| Formula | System | Theory | Remark | Solute segregation energy, referenced to a substitutional site in bulk Au (negative values favour segregation) [eV] |
|---|---|---|---|---|
| S at the Σ5 (310)[001] symmetric tilt grain boundary in fcc Au | substituting for Au 0.8 Å from the boundary plane, one solute atom per 0.54 nm² | r²SCAN | this method missed its lab check | -0.62 |